DFT results

A struck Al lattice atom in cubic AlAs in F-43m ([-1 -0.72 0.65] recoil in a 144-atom cell at 0 K, 4-fold As coordination, launched 11° from the vector to a bonded neighbour, initial line of flight passing 0.5 Å from the As atom 2.4 Å ahead) was studied in r²SCAN molecular dynamics, where its maximum displacement of the primary knock-on atom after a recoil of 6.91 eV equals 0.93 Å, its maximum displacement of the primary knock-on atom after a recoil of 8.29 eV equals 1.05 Å, its maximum displacement of the primary knock-on atom after a recoil of 9.95 eV equals 1.16 Å, its maximum displacement of the primary knock-on atom after a recoil of 11.9 eV equals 1.27 Å, its maximum displacement of the primary knock-on atom after a recoil of 14.3 eV equals 2.23 Å and its maximum displacement of the primary knock-on atom after a recoil of 17.2 eV equals 1.97 Å.